First-principles data

ordered In0.75Ga0.25Se (Pm, no. 6) | r2SCAN+D3(BJ) | electron effective mass: 0.11 m0
Hf3S5Se (R3, no. 146), free-standing 2D crystal, number of layers: 3 | r2SCAN+D3(BJ) | electron effective mass: 0.45 m0
SnGeSSe (R3m) | r2SCAN+rVV10 | electron effective mass: 0.30 m0
Ge3Sn2SiN8 (Pm) | rev-vdW-DF2 | electron effective mass: 0.22 m0
Mg2PbO4 (Fd-3m) | PBE | electron effective mass: 0.11 m0
ScLuGe2O7 (C2, no. 5) | vdW-DF | electron effective mass: 0.49 m0
ScInSi2O7 (C2) | PBEsol | electron effective mass: 0.52 m0
Cd4ZnMgO6 (Cm, no. 8) | PBEsol (remark: doubtful: the gap is so narrow that the bands may be inverted) | electron effective mass: 0.08 m0
hexagonal GaS, free-standing 2D crystal, 1L nanosheet | revPBE+D3(BJ) | electron effective mass: 0.52 m0
GeSb2Se2Te2 (R3m) | TPSS | electron effective mass: 0.14 m0
ordered Ge1.5Sn1.5N4 (C2, no. 5) | PBEsol | electron effective mass: 0.12 m0
Sn3ZnO4 (Pmm2) | r2SCAN | electron effective mass: 0.47 m0
Ga9InAl2Se12 (P31m, no. 157) | PBE+D3(BJ) | electron effective mass: 0.12 m0
SrCaMg2O8 (P-1) | PBE | electron effective mass: 1.69 m0
Sn2SiGeO8 (Pm, no. 6) | r2SCAN | electron effective mass: 0.24 m0
Al4PAs2Sb (Pmm2, no. 25) | PBE | electron effective mass: 0.25 m0
MoWS2Se2 (Pm, no. 6), free-standing 2D crystal, 1L nanosheet | PBE+D3(BJ) | electron effective mass: 0.48 m0
SrBaF2I2 (Imma, no. 74) | LAK | electron effective mass: 0.47 m0
ordered GaSe0.5S0.5 (C2/m, no. 12), free-standing 2D crystal, number of layers: 2 | rev-vdW-DF2 | electron effective mass: 0.17 m0
PtSnS2Se2 (P2/m, no. 10), free-standing 2D crystal, number of layers: 2 | LDA | electron effective mass: 1.28 m0
Ga4In4AsP7 (Pm, no. 6) | PBE | electron effective mass: 0.05 m0
Zn2HgSeTe2 (Imm2, no. 44) | PBE | electron effective mass: 0.04 m0
In2Ga2BAlAs6 (Cm, no. 8) | r2SCAN (remark: doubtful) | electron effective mass: 0.35 m0
rhombohedral SbI3 (R-3, no. 148) | LDA (remark: doubtful) | electron effective mass: 0.45 m0